Calculated properties

With r²SCAN with HSE06 band edges, we obtain for YRh5 on an InP(110) substrate (remark: this method failed its lab check) an n-SBH of 0.34 eV and a p-SBH of 0.99 eV.

With a dielectric-dependent hybrid+SOC, we obtain for the β-(Al0.625Ga0.375)2O3/β-Al1.5In0.25Ga0.25O3 heterojunction, pseudomorphic on β-Al1.5In0.25Ga0.25O3(001) (remark: this method failed a lab check: barrier for holes) an Ev(β-(Al0.625Ga0.375)2O3) - Ev(β-Al1.5In0.25Ga0.25O3) of 0.051 eV.

Calculations on a crystalline TiWC2/HfSiO4 stack, with 7 interfacial O atoms per nm² with DFT-r2SCAN (remark: a learned potential made the glass) yield a work function of the separated electrode of 5.281 eV.

Calculations on Hf0.5Y0.5O1.07N0.46 in contact with GaN with DFT-r2SCAN (remark: a learned potential made the glass) yield a volumetric mass density of the gate dielectric of 7.168 g/cm³ and an insulator's high-frequency relative permittivity ε∞ of 4.682.

Calculations on Ir(111) deposited on Li2SiO3(100) with r²SCAN+rVV10 yield an interfacial separation of 2.59 Å.

With r²SCAN+rVV10, we obtain for hexagonal Si3N4(10-10) on top of rhombohedral CaSnF6(11-20) a work of separation of 1.41 J m⁻², a minimum distance across the interface d_min of 1.73 Å and an interface dipole potential of 2.36 eV.

With DFT-r2SCAN, we obtain for CoSi on a Si(001) substrate, with interfacial Pd an interfacial energy γ of 1.24 J m⁻².

Calculations on Pb(111) deposited on polar orthorhombic hafnia-type HfO2(110) with r²SCAN+rVV10 yield an interfacial separation of 2.62 Å.

Calculations on Pbam PbZrO3(001), distorted by relaxation, on Fm-3m Rh(100) with r²SCAN+rVV10 (remark: it rests on a soft mode; an idealized interface; this method failed its lab check) yield an inverse interfacial capacitance density including ionic relaxation of 0.4 m²/F and an added EOT (electronic + ionic response) of 0.1 Å.

With r²SCAN+rVV10, we obtain for cubic TiN(100) on top of monoclinic HfS3(001) a minimum distance across the interface d_min of 2.65 Å and an interface dipole potential of -2.39 eV.

With r²SCAN+rVV10, we obtain for cubic VH2(110) on top of cubic Y3Al5O12(110) a minimum distance across the interface d_min of 1.75 Å.

Calculations on P41212 TeO2(110) on P-3m1 SrMg2As2(0001) with r²SCAN+rVV10 with HSE06 band edges yield an Ev(TeO2) - Ev(SrMg2As2) of -2.05 eV and an Ec(TeO2) - Ec(SrMg2As2) of 0.22 eV.